Formula & Space group & System & Method & Remark & Result \\
\hline
Al$_5$W & #182 & point defect V$_\text{Al}$, Wyckoff multiplicity 6, site symmetry .2. & RPBE + dilute-defect thermodynamics & the same calculation in r2SCAN missed its lab check on diffusion in compounds & Arrhenius formation energy at 300 °C at exact stoichiometry 1.29 eV; apparent defect formation energy at 300 °C, 0.2 at.% excess Al 1.50 eV; apparent defect formation energy at 300 °C, 0.2 at.% excess W 1.01 eV \\
Si$_3$W$_5$ & #140 & point defect V$_\text{Si}$, site of multiplicity 4 and symmetry 422 & RPBE + dilute-defect thermodynamics & the same calculation in r2SCAN missed its lab check on diffusion in compounds & Arrhenius formation energy at 300 °C at exact stoichiometry 0.57 eV; apparent defect formation energy at 300 °C, 0.2 at.% excess Si 1.16 eV; apparent defect formation energy at 300 °C, 0.2 at.% excess W 0.35 eV \\
RhSi & P213 & Si on Rh's site paired with interstitial Rh, lowest such form found & RPBE + dilute-defect thermodynamics & not checked against measurements & Arrhenius formation energy at 300 °C at exact stoichiometry 4.51 eV; apparent defect formation energy at 300 °C, 0.2 at.% excess Rh 5.52 eV; apparent defect formation energy at 300 °C, 0.2 at.% excess Si 3.49 eV \\
Al3Zr & Pm-3m & Al on Zr's site & r2SCAN + dilute-defect thermodynamics & not checked against measurements & Arrhenius formation energy at 300 °C at exact stoichiometry 1.65 eV; apparent defect formation energy at 300 °C, 0.2 at.% excess Al 0.76 eV; apparent defect formation energy at 300 °C, 0.2 at.% excess Zr 2.71 eV \\
Al$_3$Sc & #221 & point defect Sc$_\text{i}$, lowest-energy non-dumbbell interstitial found, in an open site & RPBE + dilute-defect thermodynamics & not checked against measurements & Arrhenius formation energy at 300 °C at exact stoichiometry 3.98 eV; apparent defect formation energy at 300 °C, 0.2 at.% excess Al 5.08 eV; apparent defect formation energy at 300 °C, 0.2 at.% excess Sc 2.84 eV \\
Al$_6$Re & #63 & point defect Al$_\text{i}$, near-⟨1-12⟩ Al-Al split interstitial on the Al site & PBEsol + dilute-defect thermodynamics & not checked against measurements & Arrhenius formation energy at 300 °C at exact stoichiometry 1.35 eV; apparent defect formation energy at 300 °C, 0.2 at.% excess Al 1.17 eV; apparent defect formation energy at 300 °C, 0.2 at.% excess Re 1.61 eV \\
Al$_3$Y & #194 & Y_Al–Al_i defect pair, minimum-energy arrangement from the configurations searched & PBEsol + dilute-defect thermodynamics & not checked against measurements & Arrhenius formation energy at 300 °C at exact stoichiometry 5.03 eV; apparent defect formation energy at 300 °C, 0.2 at.% excess Al 6.23 eV; apparent defect formation energy at 300 °C, 0.2 at.% excess Y 3.15 eV \\
PtAl & P213 & Pt vacancy & RPBE + dilute-defect thermodynamics & the same calculation in r2SCAN missed its lab check on diffusion in compounds & Arrhenius formation energy at 300 °C at exact stoichiometry 1.41 eV; apparent defect formation energy at 300 °C, 0.2 at.% excess Al 0.33 eV; apparent defect formation energy at 300 °C, 0.2 at.% excess Pt 2.11 eV \\
CuAl & C2/m & Cu on Al's site, site of multiplicity 2 and symmetry 2/m, cell with β = 125° & RPBE + dilute-defect thermodynamics & not checked against measurements & Arrhenius formation energy at 300 °C at exact stoichiometry 0.34 eV; apparent defect formation energy at 300 °C, 0.2 at.% excess Al 0.85 eV; apparent defect formation energy at 300 °C, 0.2 at.% excess Cu -0.01 eV \\
Cu2Al3 & P-3m1 & interstitial Al, in an open site, not as a dumbbell, lowest such form found & r2SCAN + dilute-defect thermodynamics & not checked against measurements & Arrhenius formation energy at 300 °C at exact stoichiometry 1.46 eV; apparent defect formation energy at 300 °C, 0.2 at.% excess Al 1.36 eV; apparent defect formation energy at 300 °C, 0.2 at.% excess Cu 1.52 eV \\
AlAu & #11 & point defect Al$_\text{i}$, Al-Al split interstitial on the Al sublattice, ≈⟨010⟩, β = 92° & RPBE + dilute-defect thermodynamics & not checked against measurements & Arrhenius formation energy at 300 °C at exact stoichiometry 1.78 eV; apparent defect formation energy at 300 °C, 0.2 at.% excess Al 1.43 eV; apparent defect formation energy at 300 °C, 0.2 at.% excess Au 2.34 eV \\
Al$_3$Zr$_4$ & #191 & Al_Zr–Zr_i defect pair, minimum-energy arrangement from the configurations searched & r2SCAN + dilute-defect thermodynamics & not checked against measurements; uses lower magnetic states in which it wasn't relaxed & Arrhenius formation energy at 300 °C at exact stoichiometry 4.46 eV; apparent defect formation energy at 300 °C, 0.2 at.% excess Al 3.55 eV; apparent defect formation energy at 300 °C, 0.2 at.% excess Zr 5.37 eV \\
Pt$_2$Si & #139 & point defect Si$_\text{i}$, lowest-energy non-dumbbell interstitial found, in an open site & PBEsol + dilute-defect thermodynamics & not checked against measurements & Arrhenius formation energy at 300 °C at exact stoichiometry 2.73 eV; apparent defect formation energy at 300 °C, 0.2 at.% excess Pt 4.02 eV; apparent defect formation energy at 300 °C, 0.2 at.% excess Si 0.89 eV \\
Al$_2$Ca & #227 & point defect Al$_\text{Ca}$ & r2SCAN + dilute-defect thermodynamics & not checked against measurements & Arrhenius formation energy at 300 °C at exact stoichiometry 1.34 eV; apparent defect formation energy at 300 °C, 0.2 at.% excess Al 0.00 eV; apparent defect formation energy at 300 °C, 0.2 at.% excess Ca 3.35 eV \\
Si$_2$Ta & #180 & point defect Ta$_\text{i}$, near-⟨1-22⟩ Ta-Si split interstitial on the Si site & r2SCAN + dilute-defect thermodynamics & not checked against measurements & Arrhenius formation energy at 300 °C at exact stoichiometry 6.93 eV; apparent defect formation energy at 300 °C, 0.2 at.% excess Si 8.93 eV; apparent defect formation energy at 300 °C, 0.2 at.% excess Ta 4.67 eV \\
Rh$_2$Si & #62 & point defect Si$_\text{Rh}$, 4-fold Wyckoff position with site symmetry .m., lowest-energy such configuration found & PBEsol + dilute-defect thermodynamics & not checked against measurements & Arrhenius formation energy at 300 °C at exact stoichiometry 2.64 eV; apparent defect formation energy at 300 °C, 0.2 at.% excess Rh 4.18 eV; apparent defect formation energy at 300 °C, 0.2 at.% excess Si 0.02 eV \\
Al$_3$Pd$_2$ & #164 & point defect Al$_\text{i}$, lowest-energy non-dumbbell interstitial found, in an open site & r2SCAN + dilute-defect thermodynamics & not checked against measurements & Arrhenius formation energy at 300 °C at exact stoichiometry 0.62 eV; apparent defect formation energy at 300 °C, 0.2 at.% excess Al 0.39 eV; apparent defect formation energy at 300 °C, 0.2 at.% excess Pd 1.02 eV \\
NiAl & Pm-3m & interstitial Ni, Ni-Ni dumbbell on Ni's site, oriented about ⟨101⟩ & PBEsol + dilute-defect thermodynamics & not checked against measurements & Arrhenius formation energy at 300 °C at exact stoichiometry 3.88 eV; apparent defect formation energy at 300 °C, 0.2 at.% excess Al 4.55 eV; apparent defect formation energy at 300 °C, 0.2 at.% excess Ni 3.54 eV \\
AlRu & #221 & point defect Ru$_\text{i}$, Ru-Ru dumbbell on the Ru site, approximately along ⟨010⟩ & PBEsol + dilute-defect thermodynamics & not checked against measurements; uses lower magnetic states in which it wasn't relaxed & Arrhenius formation energy at 300 °C at exact stoichiometry 5.49 eV; apparent defect formation energy at 300 °C, 0.2 at.% excess Al 6.07 eV; apparent defect formation energy at 300 °C, 0.2 at.% excess Ru 4.92 eV \\
OsSi & #221 & point defect Os$_\text{i}$, near-⟨01-1⟩ Os-Os split interstitial on the Os site & r2SCAN + dilute-defect thermodynamics & not checked against measurements; uses lower magnetic states in which it wasn't relaxed & Arrhenius formation energy at 300 °C at exact stoichiometry 8.95 eV; apparent defect formation energy at 300 °C, 0.2 at.% excess Os 8.06 eV; apparent defect formation energy at 300 °C, 0.2 at.% excess Si 9.84 eV \\
PtAl2 & Fm-3m & Al on Pt's site & RPBE + dilute-defect thermodynamics & not checked against measurements & Arrhenius formation energy at 300 °C at exact stoichiometry 1.13 eV; apparent defect formation energy at 300 °C, 0.2 at.% excess Al -0.05 eV; apparent defect formation energy at 300 °C, 0.2 at.% excess Pt 1.99 eV \\
Al$_8$Mo$_3$ & #12 & point defect Al$_\text{i}$, in an interstitial hole, non-split, lowest formation energy among the sites found, unit cell with beta = 101 deg & PBEsol + dilute-defect thermodynamics & not checked against measurements & Arrhenius formation energy at 300 °C at exact stoichiometry 3.81 eV; apparent defect formation energy at 300 °C, 0.2 at.% excess Al 3.31 eV; apparent defect formation energy at 300 °C, 0.2 at.% excess Mo 4.27 eV \\
Mo$_5$Si$_3$ & #140 & point defect Mo$_\text{i}$, lowest-energy non-dumbbell interstitial found, in an open site & RPBE + dilute-defect thermodynamics & not checked against measurements & Arrhenius formation energy at 300 °C at exact stoichiometry 5.73 eV; apparent defect formation energy at 300 °C, 0.2 at.% excess Mo 5.35 eV; apparent defect formation energy at 300 °C, 0.2 at.% excess Si 6.33 eV \\
Mo$_3$Si & #223 & Si_Mo–Mo_i defect pair, minimum-energy arrangement from the configurations searched & PBEsol + dilute-defect thermodynamics & not checked against measurements & Arrhenius formation energy at 300 °C at exact stoichiometry 6.38 eV; apparent defect formation energy at 300 °C, 0.2 at.% excess Mo 7.75 eV; apparent defect formation energy at 300 °C, 0.2 at.% excess Si 5.01 eV \\
Al$_3$Ta & #139 & point defect Al$_\text{i}$, Al-Al split interstitial at an Al site, axis close to ⟨001⟩, Al3Ti-type (D0_22) structure & r2SCAN + dilute-defect thermodynamics & not checked against measurements & Arrhenius formation energy at 300 °C at exact stoichiometry 4.12 eV; apparent defect formation energy at 300 °C, 0.2 at.% excess Al 3.65 eV; apparent defect formation energy at 300 °C, 0.2 at.% excess Ta 4.47 eV \\
Al$_3$Li & #221 & Al_Li–Li_i defect pair, minimum-energy arrangement from the configurations searched & r2SCAN + dilute-defect thermodynamics & not checked against measurements & Arrhenius formation energy at 300 °C at exact stoichiometry 2.36 eV; apparent defect formation energy at 300 °C, 0.2 at.% excess Al 2.33 eV; apparent defect formation energy at 300 °C, 0.2 at.% excess Li 2.39 eV \\
Al$_2$Y & #227 & Y_Al–Al_i defect pair, minimum-energy arrangement from the configurations searched & r2SCAN + dilute-defect thermodynamics & not checked against measurements & Arrhenius formation energy at 300 °C at exact stoichiometry 5.09 eV; apparent defect formation energy at 300 °C, 0.2 at.% excess Al 6.27 eV; apparent defect formation energy at 300 °C, 0.2 at.% excess Y 3.68 eV \\
AlRe$_2$ & #139 & point defect Al$_\text{i}$, lowest-energy non-dumbbell interstitial found, in an open site & RPBE + dilute-defect thermodynamics & not checked against measurements & Arrhenius formation energy at 300 °C at exact stoichiometry 7.04 eV; apparent defect formation energy at 300 °C, 0.2 at.% excess Al 6.16 eV; apparent defect formation energy at 300 °C, 0.2 at.% excess Re 7.93 eV \\
Al$_5$Mo & #167 & point defect V$_\text{Al}$, special position of multiplicity 18 with point symmetry .2 & RPBE + dilute-defect thermodynamics & the same calculation in r2SCAN missed its lab check on diffusion in compounds & Arrhenius formation energy at 300 °C at exact stoichiometry 0.78 eV; apparent defect formation energy at 300 °C, 0.2 at.% excess Al 0.91 eV; apparent defect formation energy at 300 °C, 0.2 at.% excess Mo 0.41 eV \\
Pd$_2$Si & #189 & point defect V$_\text{Si}$, Wyckoff multiplicity 2, site symmetry -6.. & PBEsol + dilute-defect thermodynamics & the same calculation in r2SCAN missed its lab check on diffusion in compounds; the crystal distorts easily, so it may depend on the cell & Arrhenius formation energy at 300 °C at exact stoichiometry 1.76 eV; apparent defect formation energy at 300 °C, 0.2 at.% excess Pd 0.58 eV; apparent defect formation energy at 300 °C, 0.2 at.% excess Si 2.56 eV \\
Al$_2$Au & #225 & point defect Al$_\text{Au}$ & PBEsol + dilute-defect thermodynamics & not checked against measurements & Arrhenius formation energy at 300 °C at exact stoichiometry 1.31 eV; apparent defect formation energy at 300 °C, 0.2 at.% excess Al 0.00 eV; apparent defect formation energy at 300 °C, 0.2 at.% excess Au 2.67 eV \\
Ni$_2$Si & #62 & point defect Si$_\text{i}$, Si-Si dumbbell on the Si site, approximately along ⟨201⟩ & PBEsol + dilute-defect thermodynamics & not checked against measurements & Arrhenius formation energy at 300 °C at exact stoichiometry 4.78 eV; apparent defect formation energy at 300 °C, 0.2 at.% excess Ni 5.39 eV; apparent defect formation energy at 300 °C, 0.2 at.% excess Si 3.19 eV \\